Within r²SCAN+rVV10, pharmacolite (CaHAsO₄·2H₂O) is found to have a Ca phonon band center of 216 cm-1, a H phonon band center of 1671 cm-1, an As phonon band center of 322 cm-1 and an O phonon band center of 424 cm-1.
Within r2SCAN, MgZr(BO3)2 (R-3) is found to have a Mg phonon band center of 297 cm-1, a Zr phonon band center of 208 cm-1, a B phonon band center of 895 cm-1 and an O phonon band center of 512 cm-1.
InSbSe (Cm) was studied in r²SCAN+rVV10, where its In phonon band center equals 119 cm-1, its Sb phonon band center equals 108 cm-1 and its Se phonon band center equals 141 cm-1.
Within r²SCAN+rVV10, Cs2LiInCl6 (R-3m) is found to have a Cs phonon band center of 55 cm-1, a Li phonon band center of 227 cm-1, an In phonon band center of 135 cm-1 and a Cl phonon band center of 151 cm-1.